Simulation summary

We ran r²SCAN on BaSr2MgGe2O8 [P-3m1] (remark: doubtful) and found that its hole mass (harmonic mean over directions) is 1.763 m_e.
We ran PBEsol on NaLaTi2O6 [P4/mmm] (remark: doubtful) and found that its hole mass (harmonic mean over directions) is 1.220 m_e.
We ran PBEsol on SiO2 [Cc] (remark: doubtful) and found that its hole mass (harmonic mean over directions) is 2.507 m_e.
We ran PBEsol on Ga3AlN4 [Cm] (constrained to the In3AlN4 lattice) and found that its hole mass (harmonic mean over directions) is 0.237 m_e.
We ran PBE on CaTiO2Se [P4/mmm] (remark: doubtful) and found that its hole mass (harmonic mean over directions) is 1.543 m_e.
We ran PBEsol on Zn2SSe [P3m1] and found that its hole mass (harmonic mean over directions) is 0.336 m_e.
When CaCdAsI [Pmm2] (pressure: 1 GPa) is calculated with PBE (remark: doubtful), the hole mass (harmonic mean over directions) is 1.846 m_e.
We ran r²SCAN on ZrGe2O6 [C222] (remark: doubtful) and found that its hole mass (harmonic mean over directions) is 3.536 m_e.
We ran PBEsol on CaCdC2O6 [R-3] (+1.5% biaxial strain in the (10-10) plane) and found that its hole mass (harmonic mean over directions) is 1.892 m_e, its energy relative to the unstrained cell is 1.619 meV/atom and its mean in-plane stress, positive in tension is 1.717 GPa.
We ran LDA on In3Ga2P3As2 [Imm2] (ε_biax = +0.75% in the (010) plane) (remark: doubtful: the gap is so narrow that the bands may be inverted) and found that its hole mass (harmonic mean over directions) is 0.062 m_e.
We ran PBEsol on Sr2ZrSnO6 [I4/m] (remark: doubtful) and found that its hole mass (harmonic mean over directions) is 2.389 m_e.
When CdZn5O6 [P-4m2] is calculated with PBE, the hole mass (harmonic mean over directions) is 0.229 m_e.
When W2Mo2SSe7 [Pm] is calculated with r2SCAN+rVV10, the hole mass (harmonic mean over directions) is 0.861 m_e.
We ran PBEsol on NaTaS3 [R3c] and found that its hole mass (harmonic mean over directions) is 0.798 m_e.
When Ga6AlAs6Sb [Cm] (-1.6% biaxial strain in the (001) plane) is calculated with PBEsol, the hole mass (harmonic mean over directions) is 0.077 m_e and the mean in-plane stress, positive in tension is -2.080 GPa.
We ran PW91 on a sheet of GeBi2Te4 (-0.8% uniaxial strain in its plane, at right angles to a shortest lattice vector) (remark: doubtful: the k-points may have missed a band edge, or a crossing of bands) and found that its hole mass (harmonic mean over directions) is 0.475 m_e.